First-principles data

Formula; Space group; Case; Functional; SHG walk-off angle (best PM direction, 1064 nm fundamental) [°]; Birefringence at a wavelength of 1064 nm; min. phase-matched λ2ω [nm]
LiAlO2; P63mc; wavelength: 1064; crystal optics for second-harmonic generation (r²SCAN's bands, shifted to HSE06's gap); 1.4; 0.041; 278